Calculated properties

compound & space group & system & method & electron work function [eV] \\
\hline
monoclinic HfTaTe$_4$ & No. 10 & two-dimensional crystal, N = 4 layers & rev-vdW-DF2 & 4.71 \\